Computed values

When a substrate-free HfO2 film with a thickness of 6 cation layers, cut parallel to the (100) plane of the polar Pca21 crystal (polar axis c, with 1 × (O replaced by 2 Cl) on each face per 25 Å² cell) is calculated with r2SCAN+rVV10 (remark: not checked against measurements), the effective coordination number in cation layer 1 (counted from the surface, mean of both faces) is 5.5, the effective coordination number in cation layer 2 (counted from the surface, mean of both faces) is 6.8 and the effective coordination number in cation layer 3 (counted from the surface, mean of both faces) is 6.8. We ran r2SCAN+rVV10 on a free-standing (110) film of 5 cation layers cut from monoclinic (P21/c) Hf0.5Zr0.5O2 (Hf and Zr in alternate planes, bare) (remark: not checked against measurements) and found that its effective coordination number in cation layer 1 (counted from the face with the higher vacuum level) is 4.4, its effective coordination number in cation layer 2 (counted from the face with the higher vacuum level) is 6.7, its effective coordination number in cation layer 3 (counted from the face with the higher vacuum level) is 6.7, its effective coordination number in cation layer 4 (counted from the face with the higher vacuum level) is 6.5 and its effective coordination number in cation layer 5 (counted from the face with the higher vacuum level) is 5.3. When an unsupported 5-cation-layer ZrO2 (010) slab cleaved from the monoclinic P21/c phase (bare) is calculated with r2SCAN+rVV10 (remark: not checked against measurements; it may have no barrier to the lower form; only metastable), the effective coordination number in cation layer 1 (counted from the face with the higher vacuum level) is 5.2, the effective coordination number in cation layer 2 (counted from the face with the higher vacuum level) is 6.5, the effective coordination number in cation layer 3 (counted from the face with the higher vacuum level) is 6.6, the effective coordination number in cation layer 4 (counted from the face with the higher vacuum level) is 6.6 and the effective coordination number in cation layer 5 (counted from the face with the higher vacuum level) is 5.1.